Calculated properties

C on Si's site near the interface of SiO2 on 4H-SiC(11-20), 2.1 Å into the amorphous SiO2 from interface 2, at a site bonded to 4 O by HISS (remark: one site in one model; includes a wider rearrangement of the stack; involves a charge that breaks a bond of the interface's own; the same calculation in HSE06 missed its lab check) -> U_eff = E(q+1) + E(q−1) − 2E(q) at q = 0 0.88 eV
N on O's site near the interface of amorphous Al2O3 on amorphous InGaZn4O7, 0.0 Å into the amorphous Al2O3 from interface 1, at a site bonded to 2 Al + 2 Zn by HISS (remark: one site in one model; includes a wider rearrangement of the stack; not converged with the cell's size; the same calculation in HSE06 missed its lab check) -> U_eff = E(q+1) + E(q−1) − 2E(q) at q = +2 1.13 eV, U_eff = E(q+1) + E(q−1) − 2E(q) at q = +1 -0.07 eV
a Ga vacancy near the interface of pseudomorphic Al0.5Ga0.5N on GaN(0001), 1.6 Å into the GaN from interface 2, the N face, (000-1), of GaN against Al0.5Ga0.5N, at a site bonded to 4 N by HISS (remark: one site in one model; a broken-symmetry spin state; the same calculation in HSE06 missed its lab check) -> U_eff = E(q+1) + E(q−1) − 2E(q) at q = 0 0.49 eV
interstitial O atom close to the interface of amorphous SiO2 with single-layer MoS2, 7.8 Å from interface 2 on the a-SiO2 side, q = 0: 1 O + 1 Si neighbours, q = -2: 2 Si neighbours by r2SCAN+rVV10 (remark: one site in one model; the same calculation in HSE06 missed its lab check) -> U_eff = E(q+1) + E(q−1) − 2E(q) at q = -1 -0.04 eV
self-trapped holes (a peroxide at charge +2) in amorphous In-Zn oxide (In:Zn = 5:1), within a few Å of an O site at the valence band maximum, originally coordinated to four In atoms at 2.16, 2.16, 2.25 and 2.49 Å by HSE06 (remark: a learned potential made the glass; not checked against measurements, and a related check on crystals missed; a single hole may be bound too weakly; one site in one model) -> effective electron–electron correlation energy U -0.51 eV
near-interface V_Ga for Si3N4 on polar-face Al0.25Ga0.75N, Al0.25Ga0.75N side of interface 1 (metal face (0001), against Si3N4), 5.8 Å deep, coordinated by 4 N by r²SCAN (remark: one site in one model; the defect moves or rebonds away from this site; a broken-symmetry spin state; the same calculation in HSE06 missed its lab check) -> U_eff = E(q+1) + E(q−1) − 2E(q) at q = +2 0.77 eV, U_eff = E(q+1) + E(q−1) − 2E(q) at q = +1 -2.01 eV
W_Ga near the a-HfO2/a-InGa3Zn2O8 interface, at a depth of 0.9 Å in amorphous InGa3Zn2O8 from interface 2, 4-fold coordinated by O by HISS (remark: one site in one model; a charge may be bound only by the small cell) -> U_eff = E(q+1) + E(q−1) − 2E(q) at q = 0 1.27 eV
interstitial F near the interface of amorphous HfO2 on amorphous InGaZn4O7, 0.4 Å into the amorphous InGaZn4O7 from interface 2, bonded to 2 Hf at charge +1, bonded to 1 Hf at charge -1 by HSE06 (remark: one site in one model; includes a wider rearrangement of the stack; involves a charge at which the stack's own anions bond to each other; the defect moves or rebonds away from this site; not converged with the cell's size; its depth differs with its charge; this method missed its lab check) -> U_eff = E(q+1) + E(q−1) − 2E(q) at q = 0 -1.61 eV
Al-vacancy defect near the interface between Al2O3 and Al0.25Ga0.75N(0001), 4.1-Å depth in Al0.25Ga0.75N relative to interface 2, (000-1) (N-polar) Al0.25Ga0.75N face adjoining Al2O3, bonded to 4 N atoms by HISS (remark: one site in one model; the defect moves or rebonds away from this site; a broken-symmetry spin state; the same calculation in HSE06 missed its lab check) -> U_eff = E(q+1) + E(q−1) − 2E(q) at q = +2 -0.62 eV, U_eff = E(q+1) + E(q−1) − 2E(q) at q = +1 0.68 eV
near-interface oxygen vacancy in the Al2O3/In-terminated InP(001) stack, 3.5 Å into the amorphous Al2O3 from interface 1, the upper cation-terminated (001) face of InP against Al2O3, at a site bonded to 3 Al by TASK (remark: one site in one model; includes a wider rearrangement of the stack; a lower structure may be missing; the same calculation in HSE06 missed its lab check) -> U_eff = E(q+1) + E(q−1) − 2E(q) at q = +1 -1.95 eV
interstitial H near the interface of Si3N4 on GaN(1-100), 0.0 Å into the GaN from interface 2, bonded to 1 N at charge +1, bonded to 1 Si at charge -1 by r²SCAN (remark: one site in one model; the defect moves or rebonds away from this site; the H stays a proton, with its electrons on the stack's own atoms; its depth differs with its charge; the same calculation in HSE06 missed its lab check) -> U_eff = E(q+1) + E(q−1) − 2E(q) at q = 0 -1.29 eV
arsenic on the gallium site near the Al2O3/In0.5Ga0.5As(110) interface, 0.9 Å deep in In0.5Ga0.5As, measured from interface 2 (lower (110) face of In0.5Ga0.5As against Al2O3), 3 As + 1 O neighbours by r²SCAN (remark: one site in one model; includes a wider rearrangement of the stack; not converged with the cell's size; the same calculation in HSE06 missed its lab check) -> U_eff = E(q+1) + E(q−1) − 2E(q) at q = -1 0.69 eV
H_i close to the Si(111)–Si3N4 boundary, within amorphous Si3N4, 1.3 Å off interface 2, attached to 1 N in charge state q = +1, to 1 N in charge state q = -1 by TASK (remark: one site in one model; its rebonding leaves an atom further out short of a bond; the H stays a proton, with its electrons on the stack's own atoms; not converged with the cell's size; the same calculation in HSE06 missed its lab check) -> U_eff = E(q+1) + E(q−1) − 2E(q) at q = 0 0.11 eV
interstitial H near the interface of SiO2 on relaxed Si0.5Ge0.5(001), 8.6 Å deep in Si0.5Ge0.5 from interface 1, bonded to 2 Si in the +1 charge state and to 1 Si in the -1 state by r²SCAN (remark: one site in one model; the same calculation in HSE06 missed its lab check) -> U_eff = E(q+1) + E(q−1) − 2E(q) at q = 0 -0.42 eV
oxygen vacancy near the a-SiO2/β-Ga2O3(-201) interface, site with 3 Ga nearest neighbours, 1.0 Å into β-Ga2O3 from interface 1 by TASK (remark: one site in one model; the same calculation in HSE06 missed its lab check) -> U_eff = E(q+1) + E(q−1) − 2E(q) at q = +1 -0.20 eV
H_i at the SiO2/GaN interface for both polarities of GaN, 1.6 Å into the amorphous SiO2 from interface 1, the Ga face, (0001), of GaN against SiO2, bonded to 1 O at charge +1, bonded to 1 Ga at charge -1 by HISS (remark: one site in one model; the H stays a proton, with its electrons on the stack's own atoms; the same calculation in HSE06 missed its lab check) -> U_eff = E(q+1) + E(q−1) − 2E(q) at q = 0 -1.29 eV
single Ge vacancy in the near-interface region of SiO2 on (001)-oriented Ge, depth 4.9 Å in Ge (interface 1), site coordinated by 4 Ge by TASK (remark: one site in one model; a nearby site is lower; a lower state of another sort isn't counted; not converged with the cell's size; the same calculation in HSE06 missed its lab check) -> U_eff = E(q+1) + E(q−1) − 2E(q) at q = -3 0.37 eV
N_i near the SiO2/Si3N4 interface, within amorphous Si3N4, 5.9 Å off interface 1, attached to 3 Si in charge state q = +1, to 3 Si in charge state q = -1 by HSE06 (remark: one site in one model; the defect moves or rebonds away from this site; this method missed its lab check) -> U_eff = E(q+1) + E(q−1) − 2E(q) at q = 0 0.76 eV
N_O near the a-SiO2/a-InGaZnO4 interface, 1.3 Å deep in the a-InGaZnO4 layer measured from interface 1, bonded to 1 Ga and 2 In by r²SCAN (remark: one site in one model; includes a wider rearrangement of the stack; not converged with the cell's size; the same calculation in HSE06 missed its lab check) -> U_eff = E(q+1) + E(q−1) − 2E(q) at q = +2 0.15 eV, U_eff = E(q+1) + E(q−1) − 2E(q) at q = +1 -0.68 eV
O-vacancy defect near the interface between Al2SiO5 and GaN(0001), a-Al2SiO5/GaN(000-1) N-face, interface 2, 4.8 Å into the a-Al2SiO5, site bonded to 3 Al by HISS (remark: one site in one model; includes a wider rearrangement of the stack; not converged with the cell's size; a lower structure may be missing; the same calculation in HSE06 missed its lab check) -> U_eff = E(q+1) + E(q−1) − 2E(q) at q = +1 -1.93 eV
a Si vacancy near the interface of nitrided SiO2 on Si(110), 8.4 Å into the Si from interface 1, at a site bonded to 4 Si by r²SCAN (remark: one site in one model; the same calculation in HSE06 missed its lab check) -> U_eff = E(q+1) + E(q−1) − 2E(q) at q = +1 0.22 eV, U_eff = E(q+1) + E(q−1) − 2E(q) at q = 0 0.51 eV, U_eff = E(q+1) + E(q−1) − 2E(q) at q = -1 0.16 eV, U_eff = E(q+1) + E(q−1) − 2E(q) at q = -2 0.68 eV
near-interface V_O in a HfO2/SiO2/Si(110) heterostructure, site bound to 2 Si in amorphous SiO2, 0.2 Å from interface 1, where SiO2 meets the upper (110) face of silicon by r²SCAN (remark: one site in one model; the same calculation in HSE06 missed its lab check) -> U_eff = E(q+1) + E(q−1) − 2E(q) at q = 0 5.39 eV
oxygen vacancy (V_O) in the vicinity of the HfO2/Ge(001) interface, 0.4 Å into the amorphous HfO2 from interface 1, the upper (001) face of Ge against HfO2, at a site bonded to 2 Ge + 1 Hf by TASK (remark: one site in one model; includes a wider rearrangement of the stack; the carrier is trapped on other atoms nearby; the same calculation in HSE06 missed its lab check) -> U_eff = E(q+1) + E(q−1) − 2E(q) at q = 0 1.61 eV
near-interface carbon interstitial in Al2O3/4H-SiC(0001), 4H-SiC(0001)/a-Al2O3, Si face, interface 1, 1.1 Å into a-Al2O3, with 1 Al + 2 O nearest neighbours in charge state +2 and 3 Al + 1 O in charge state -2 by HSE06 (remark: one site in one model; includes a wider rearrangement of the stack; the defect moves or rebonds away from this site; not converged with the cell's size; its depth differs with its charge; this method missed its lab check) -> U_eff = E(q+1) + E(q−1) − 2E(q) at q = -1 -0.88 eV
O interstitial near the amorphous ZrO2/amorphous Al2O3 interface, within amorphous ZrO2, 5.3 Å off interface 1, attached to 3 Zr in charge state q = +2, to 3 Zr in charge state q = -2 by r²SCAN (remark: one site in one model; its depth differs with its charge; the same calculation in HSE06 missed its lab check) -> U_eff = E(q+1) + E(q−1) − 2E(q) at q = 0 1.63 eV
interstitial O in amorphous In-Ga-Zn oxide (In:Ga:Zn = 2:3:1), at a site where it rests at charge 0 as a peroxide ion, with O bonded to Ga at 1.97 Å, In at 2.33 Å, In at 2.57 Å, and O bonded to In at 2.28 Å, In at 2.43 Å by HSE06 (relaxed in HSE06) (remark: a learned potential made the glass; not checked against measurements, and a related check on crystals missed; one site in one model) -> effective electron–electron correlation energy U -0.63 eV
oxygen vacancy (V_O) close to the interface between amorphous La2O3 and amorphous HfO2, at a depth of 4.5 Å in amorphous La2O3 from interface 2, 4-fold coordinated by La by TASK (remark: one site in one model; not converged with the cell's size; a lower structure may be missing; the same calculation in HSE06 missed its lab check) -> U_eff = E(q+1) + E(q−1) − 2E(q) at q = +1 1.33 eV
interstitial H near the interface of SiO2 on relaxed Si0.25Ge0.75(001), 1.0 Å into the amorphous SiO2 from interface 2, bonded to 1 Ge + 1 Si at charge +1, bonded to 1 Si at charge -1 by TASK (remark: one site in one model; its depth differs with its charge; the same calculation in HSE06 missed its lab check) -> U_eff = E(q+1) + E(q−1) − 2E(q) at q = 0 -0.47 eV